DFT results

Crystal & Space group & Functional & Remark & Magnetic moment [μ_B/atom] \\
\hline
CsTlPo & P-43m, #215 & DFT-PBE & - & 0.00 \\
Nb4N3 & Pm-3m & DFT-PBE & - & 0.00 \\
Cu4Fe3O12 & Im-3, #204 & r2SCAN+U & - & 0.00 \\
NaFePd2 & Fm-3m & DFT-r2SCAN & - & 0.96 \\
BaLaCoO4 & P21 & r2SCAN+U & - & 0.00 \\
TiMo & Cmmm, #65 & DFT-r2SCAN & - & 0.00 \\
U3Co9Ni2B4 & P6/mmm, #191 & DFT-r2SCAN & - & 0.03 \\
KNi5 & P6/mmm, #191 & DFT-r2SCAN & - & 0.57 \\
UHgP & P63/mmc & DFT-PBE & - & 0.94 \\
K3NpF8 & I4/mmm, #139 & DFT-r2SCAN & the magnetic order is undecided & 0.17 \\
NaLaVO4 & P21/c & r2SCAN+U & the magnetic order is undecided & 0.14 \\
Mg2ZnGa & Fm-3m, #225 & DFT-r2SCAN & - & 0.00 \\
LiLuTeSe & R3m, #160 & DFT-HSE06 & - & 0.00 \\
KMoOF2 & P4/mmm, #123 & DFT-r2SCAN & - & 0.00 \\
ZnSiAsP & I212121 & r2SCAN+rVV10 & - & 0.00 \\
AgBi3S5 & C2/m & DFT-r2SCAN & - & 0.00 \\
MgCr2O7 & I41 & DFT-PBE & - & 0.00 \\
LaNi3Si2 & P6/mmm, #191 & DFT-r2SCAN & - & 0.00 \\
PbAl2S4 & Cccm, #66 & r2SCAN+rVV10 & - & 0.00 \\
Ba(OH)2 & Imm2, #44 & r2SCAN+rVV10 & - & 0.00 \\
Ba4Ac2GeTe5 & P-3m1, #164 & r2SCAN+rVV10 & - & 0.00 \\
PrMg2PdGe & I4/mmm & DFT-r2SCAN & 4f moments left out & 0.04 \\
TaS2 & P6_3/mmc, #194 & DFT-PBE & - & 0.00 \\
(H3O)Sr(HSO4)(SO4) & P-1, #2 & r2SCAN+rVV10 & - & 0.00 \\